{"formula": "tetragonal Y2Pt3AlGe4", "sg": "P-4m2", "case": "Si dopant on a Ge site (Si_Ge) (site 3 of 3), on 1 of 16 sublattice sites", "xc": "DFT-PBEsol", "D(E) averaged from about 0.4 eV below to about 0.4 eV above E_F [states/eV per atom]": 0.280}
{"formula": "rock-salt TiN", "sg": "Fm-3m", "case": "Pd substituting for Ti, 1 in 27", "xc": "DFT-PBEsol", "D(E) averaged from about 0.4 eV below to about 0.4 eV above E_F [states/eV per atom]": 0.380}
{"formula": "Sn5Ge7", "sg": "P2", "case": "In substituting for Ge (site 4 of 4), 1 in 14", "xc": "MS-B86bl", "D(E) averaged from about 0.4 eV below to about 0.4 eV above E_F [states/eV per atom]": 0.151}
{"formula": "TaS2", "case": "As substituting for S in a sheet, 1 in 24", "xc": "DFT-r2SCAN", "D(E) averaged from about 0.4 eV below to about 0.4 eV above E_F [states/eV per atom]": 0.425}
{"formula": "hexagonal InAu2Sb", "sg": "P-6m2", "case": "neutral In-on-Sb antisite defect (In_Sb), simulation box of 32 atoms", "xc": "PBEsol+D3(BJ)", "D(E) averaged from about 0.4 eV below to about 0.4 eV above E_F [states/eV per atom]": 0.326}
{"formula": "triclinic Co2FeNi6", "sg": "P-1", "xc": "DFT-PBEsol", "D(E) averaged from about 0.4 eV below to about 0.4 eV above E_F [states/eV per atom]": 1.137, "near-E_F spin polarization [%]": -61.05, "largest single-site spin moment (m_max) [Bohr magnetons]": 2.642}
{"formula": "Zr5Pb3Se", "sg": "P63/mcm", "case": "neutral Se vacancy, 36-atom cell", "xc": "SOGGA", "D(E) averaged from about 0.4 eV below to about 0.4 eV above E_F [states/eV per atom]": 0.553}
{"formula": "tetragonal Ir2RhPt", "sg": "P4/mmm", "case": "neutral Pt-on-Rh antisite defect (Pt_Rh), simulation box of 32 atoms", "xc": "HSE12s", "D(E) averaged from about 0.4 eV below to about 0.4 eV above E_F [states/eV per atom]": 0.997}
{"formula": "tetragonal WPd12Sn3", "sg": "P4/mmm", "case": "neutral W-on-Sn antisite defect (W_Sn) (site 2 of 2), simulation box of 32 atoms", "xc": "mBEEF", "D(E) averaged from about 0.4 eV below to about 0.4 eV above E_F [states/eV per atom]": 0.677}
{"formula": "cubic Sr2TiOsO6", "sg": "Fm-3m", "case": "F dopant on an O site (F_O), on 1 of 18 sublattice sites", "xc": "DFT-PBEsol", "D(E) averaged from about 0.4 eV below to about 0.4 eV above E_F [states/eV per atom]": 0.425}
{"formula": "D022 NbPd3", "sg": "I4/mmm", "case": "Ta substituting for Nb, 1 in 9", "xc": "DFT-HSE06", "D(E) averaged from about 0.4 eV below to about 0.4 eV above E_F [states/eV per atom]": 0.346}
{"formula": "monoclinic Hf2PtS2Te2Se2", "sg": "Cm", "xc": "vdW-DF2", "D(E) averaged from about 0.4 eV below to about 0.4 eV above E_F [states/eV per atom]": 0.361}